* monoclinic hafnium oxide, Lu(Hf)-Lu(Hf) pair, spin magnetic moments of 1 and 0 μB in charge states -1 and -2, respectively, metastable in charge state -2: HISS (remark: one charge is never the lowest (negative U); the pair isn't bound at some charges; such values missed their lab check) emission width at 0 K (electron capture at charge -1) 0.54 eV
* w-aluminum nitride, Ge(Al)-V(N) pair, net magnetization 0 μB (q = +2), 1 μB (q = +1): DD-r2SCAN (remark: such values missed their lab check) emission width at 0 K (electron capture at charge +2) 0.51 eV, emission width at 0 K (hole capture at charge +1) 0.49 eV
* β-Ga2O3 (C2/m), vanadium (V, which isn't a vacancy) on Ga's site, on the Ga site with 6 O neighbours at a mean 2.00 Å, net spin 1 μB at charge +1 and 2 μB at charge 0: HISS (remark: the host also self-traps holes; such values missed their lab check) emission width at 0 K (hole capture at charge 0) 0.60 eV
* monoclinic zirconia, Au(Zr), spin magnetic moments of 1 and 0 μB in charge states -2 and -3, respectively, metastable in charge state -2: HISS (remark: it has rearranged away from the named sites; one vibration describes it poorly; the host also self-traps holes; such values missed their lab check) emission width at 0 K (hole capture at charge -3) 0.39 eV
* 4H-silicon carbide, Al(Si)-Si(C) pair, on the quasi-cubic site of C and the quasi-cubic site of Si, net spin 1 μB at charge 0 and 0 μB at charge -1: HISS (remark: the pair isn't bound at some charges; such values missed their lab check) emission width at 0 K (electron capture at charge 0) 0.43 eV, emission width at 0 K (hole capture at charge -1) 0.41 eV